Calculations on In2Se3 [P-3m1, trigonal] with HSE06 yield a calculated band-gap energy of 0.6 eV. Measurements on In2Se3 (α) find a band gap of 1.2 eV.
With DD-r2SCANH with spin-orbit coupling, we obtain for AlSiAs [P3m1] a calculated band-gap energy of 1.7 eV.
With HSE06, we obtain for MgGa(BO3)(CO3) [R3, rhombohedral] a calculated band-gap energy of 5.8 eV.
Calculations on 21R hexagonal perovskite Ba7Ca2Mn5O20 with r2SCAN yield a calculated band-gap energy of 1.5 eV.
With HSE06+D3, we obtain for Hf2Se3S3 [Pm] a calculated band-gap energy of 1.1 eV.
With DD-r2SCANH with spin-orbit coupling, we obtain for BiScO4 [P2/c, monoclinic] a calculated band-gap energy of 3.1 eV.
Calculations on Li2Ti3Pd2CuIn3 [I-4m2, tetragonal] with HSEsol yield a calculated band-gap energy of 0.3 eV.
With G0W0 with spin-orbit coupling, we obtain for ZnAlAsTe [R3m, rhombohedral] a calculated band-gap energy of 2.0 eV.
Calculations on ordered Ga0.5Al0.5N [P3m1, trigonal] with r2SCAN+rVV10 yield a calculated band-gap energy of 3.4 eV.
Calculations on GeCOF6 [P1, triclinic] with rev-vdW-DF2 yield a calculated band-gap energy of 4.6 eV.
Calculations on Ba2SnBi2 [Immm, orthorhombic] with r2SCAN+rVV10 yield a calculated band-gap energy of 0.0 eV.
Calculations on Y3Cu8MgO16 [P1, triclinic] with HSE06 yield a calculated band-gap energy of 1.7 eV.
Calculations on Ca2Mg2(CN2)N2 [Pnma, orthorhombic] with HSE06 yield a calculated band-gap energy of 2.2 eV.
With r2SCAN+rVV10, we obtain for In5Te6 [C2/m] a calculated band-gap energy of 0.0 eV.
With HSE06, we obtain for Si2O [P63/mmc] a calculated band-gap energy of 0.0 eV.
Calculations on CdSc2S4 thiospinel with r2SCAN+rVV10 yield a calculated band-gap energy of 1.3 eV. Experiment gives it a band gap of 2.3 eV (spinel).